Simulation summary

We ran MACE-MPA-0 (machine-learned potential) on Ga₃Al₄P₆As in R3m and found that its elastic constant C44 is 37.63 GPa, its Poisson's ratio from the Hill-averaged bulk and shear moduli is 0.290, its Vickers hardness (empirical model) is 6.439 GPa, its polycrystalline longitudinal sound velocity is 6.673 km/s, its polycrystalline transverse sound velocity is 3.628 km/s and its θD from the mean sound velocity is 435.7 K. We ran GGA-PBEsol on ordered Ti₂CTe₀.₅Se₀.₅ in P6̄m2 and found that its elastic constant C44 is 133.3 GPa, its Poisson's ratio from the Hill-averaged bulk and shear moduli is 0.214, its polycrystalline longitudinal sound velocity is 7.101 km/s, its polycrystalline transverse sound velocity is 4.283 km/s and its θD from the mean sound velocity is 587.4 K. We ran vdW-DF-cx on CdAg₃ in Pm3̄m and found that its elastic constant C44 is 57.70 GPa, its Poisson's ratio from the Hill-averaged bulk and shear moduli is 0.362, its polycrystalline longitudinal sound velocity is 3.775 km/s, its polycrystalline transverse sound velocity is 1.755 km/s and its θD from the mean sound velocity is 226.1 K. When MnRu₃Ga₄ in P4/mmm is calculated with PET-OMat-S (machine-learned potential), the elastic constant C44 is 68.34 GPa, the Poisson's ratio from the Hill-averaged bulk and shear moduli is 0.312, the polycrystalline longitudinal sound velocity is 4.957 km/s, the polycrystalline transverse sound velocity is 2.594 km/s and the θD from the mean sound velocity is 358.3 K. When Mg₄Pd₃Au in R3̄m is calculated with PET-MAD-S 1.6 (machine-learned potential), the elastic constant C44 is 23.60 GPa, the Poisson's ratio from the Hill-averaged bulk and shear moduli is 0.372, the polycrystalline longitudinal sound velocity is 3.948 km/s, the polycrystalline transverse sound velocity is 1.781 km/s and the θD from the mean sound velocity is 236.7 K. When SrYFe2O5 in P4/mmm is calculated with PET-OMat-S (machine-learned potential), the elastic constant C44 is 45.12 GPa, the Poisson's ratio from the Hill-averaged bulk and shear moduli is 0.297, the polycrystalline longitudinal sound velocity is 6.056 km/s, the polycrystalline transverse sound velocity is 3.257 km/s and the θD from the mean sound velocity is 462.0 K. We ran PET-OMat-S (machine-learned potential) on Pb₂MgSn₂Se₅ in R3̄m and found that its elastic constant C44 is 34.28 GPa, its Poisson's ratio from the Hill-averaged bulk and shear moduli is 0.294, its polycrystalline longitudinal sound velocity is 3.453 km/s, its polycrystalline transverse sound velocity is 1.866 km/s and its θD from the mean sound velocity is 205.8 K. We ran MACE-MPA-0 (machine-learned potential) on Hf₅MoCu₂ in I4/mmm and found that its elastic constant C44 is 51.90 GPa, its Poisson's ratio from the Hill-averaged bulk and shear moduli is 0.393, its polycrystalline longitudinal sound velocity is 3.681 km/s, its polycrystalline transverse sound velocity is 1.546 km/s and its θD from the mean sound velocity is 195.4 K. We ran PET-OMAD-S (machine-learned potential) on Hf5Ru3 in P4/mmm (on the lattice of Ti5Ru3) and found that its elastic constant C44 is 146.8 GPa, its Poisson's ratio from the Hill-averaged bulk and shear moduli is 0.322, its polycrystalline longitudinal sound velocity is 5.503 km/s, its polycrystalline transverse sound velocity is 2.820 km/s and its θD from the mean sound velocity is 384.9 K. When Ag2AuIn in P4/mmm (on the lattice of Ni2AuIn) is calculated with PET-OMat-S (machine-learned potential), the elastic constant C44 is 140.0 GPa, the Poisson's ratio from the Hill-averaged bulk and shear moduli is 0.417, the polycrystalline longitudinal sound velocity is 5.099 km/s, the polycrystalline transverse sound velocity is 1.923 km/s and the θD from the mean sound velocity is 264.8 K. We ran PET-MAD-S 1.6 (machine-learned potential) on Ti₂Se in P6₃/mmc and found that its elastic constant C44 is 83.36 GPa, its Poisson's ratio from the Hill-averaged bulk and shear moduli is 0.245, its polycrystalline longitudinal sound velocity is 6.099 km/s, its polycrystalline transverse sound velocity is 3.543 km/s and its θD from the mean sound velocity is 451.3 K. When Ti2TaVN2 in P4mm is calculated with PET-OMat-S (machine-learned potential), the elastic constant C44 is 84.24 GPa, the Poisson's ratio from the Hill-averaged bulk and shear moduli is 0.308, the polycrystalline longitudinal sound velocity is 6.348 km/s, the polycrystalline transverse sound velocity is 3.340 km/s and the θD from the mean sound velocity is 484.4 K. When LaGeNbO6 in P-31c is calculated with SevenNet-l3i5 (machine-learned potential), the elastic constant C44 is 50.02 GPa, the Poisson's ratio from the Hill-averaged bulk and shear moduli is 0.331, the polycrystalline longitudinal sound velocity is 6.136 km/s, the polycrystalline transverse sound velocity is 3.088 km/s and the θD from the mean sound velocity is 431.8 K. When Mo3Fe2 in P4/mmm is calculated with SevenNet-l3i5 (machine-learned potential), the elastic constant C44 is 71.84 GPa, the Poisson's ratio from the Hill-averaged bulk and shear moduli is 0.393, the polycrystalline longitudinal sound velocity is 5.264 km/s, the polycrystalline transverse sound velocity is 2.210 km/s and the θD from the mean sound velocity is 310.6 K. We ran PET-MAD-S 1.6+D3(BJ) (machine-learned potential) on ordered Ga₀.₅Al₀.₅Se₀.₈₇₅S₀.₁₂₅ in P3m1 and found that its elastic constant C44 is 9.69 GPa and its Poisson's ratio from the Hill-averaged bulk and shear moduli is 0.255. We ran SevenNet-0 (machine-learned potential) on V₂Mn₃Co in R3̄m and found that its elastic constant C44 is 42.74 GPa, its Poisson's ratio from the Hill-averaged bulk and shear moduli is 0.379, its polycrystalline longitudinal sound velocity is 6.477 km/s, its polycrystalline transverse sound velocity is 2.864 km/s and its θD from the mean sound velocity is 425.1 K. When Mg₆SnAl in P4/mmm (on the lattice of Mg6GaAl) is calculated with GGA-PBEsol (remark: doubtful: the k-mesh, or the interpolation on it, may be too coarse), the elastic constant C44 is 23.33 GPa. We ran PET-MAD-S 1.6 (machine-learned potential) on PtAuAg₂ in R3̄m and found that its elastic constant C44 is 20.72 GPa, its Poisson's ratio from the Hill-averaged bulk and shear moduli is 0.376, its polycrystalline longitudinal sound velocity is 3.484 km/s, its polycrystalline transverse sound velocity is 1.554 km/s and its θD from the mean sound velocity is 203.8 K. When Ag₂CdSiSe₄ in I4̄2m is calculated with PET-MAD-S 1.6 (machine-learned potential), the elastic constant C44 is 18.39 GPa, the Poisson's ratio from the Hill-averaged bulk and shear moduli is 0.371, the polycrystalline longitudinal sound velocity is 3.624 km/s, the polycrystalline transverse sound velocity is 1.640 km/s and the θD from the mean sound velocity is 186.5 K. We ran PET-OMat-S (machine-learned potential) on Cd4TaNbO9 in P3c1 and found that its elastic constant C44 is 25.73 GPa, its Poisson's ratio from the Hill-averaged bulk and shear moduli is 0.373, its polycrystalline longitudinal sound velocity is 5.013 km/s, its polycrystalline transverse sound velocity is 2.259 km/s and its θD from the mean sound velocity is 317.8 K. We ran MACE-MPA-0 (machine-learned potential) on MgZn₅S₃Te₃ in P3m1 and found that its elastic constant C44 is 10.70 GPa, its Poisson's ratio from the Hill-averaged bulk and shear moduli is 0.369, its polycrystalline longitudinal sound velocity is 3.670 km/s, its polycrystalline transverse sound velocity is 1.669 km/s and its θD from the mean sound velocity is 190.4 K. When CaAuZn2Ge in I4mm is calculated with PET-OMat-S (machine-learned potential), the elastic constant C44 is 26.16 GPa, the Poisson's ratio from the Hill-averaged bulk and shear moduli is 0.349, the polycrystalline longitudinal sound velocity is 3.625 km/s, the polycrystalline transverse sound velocity is 1.746 km/s and the θD from the mean sound velocity is 215.6 K. When Cu3AgPd5 in I-4m2 is calculated with PET-OMAD-S (machine-learned potential), the elastic constant C44 is 17.03 GPa, the Poisson's ratio from the Hill-averaged bulk and shear moduli is 0.441, the polycrystalline longitudinal sound velocity is 4.039 km/s, the polycrystalline transverse sound velocity is 1.311 km/s and the θD from the mean sound velocity is 177.2 K. When FeIr4Mg3 in P4/mmm is calculated with MACE-MPA-0 (machine-learned potential), the elastic constant C44 is 105.9 GPa, the Poisson's ratio from the Hill-averaged bulk and shear moduli is 0.300, the polycrystalline longitudinal sound velocity is 4.710 km/s, the polycrystalline transverse sound velocity is 2.519 km/s and the θD from the mean sound velocity is 342.4 K.